Calculated properties

1. Be2Zn3CdSe2Te4 (C2), +2% uniaxial strain along [100]: PBEsol0 theoretical band gap 2.65 eV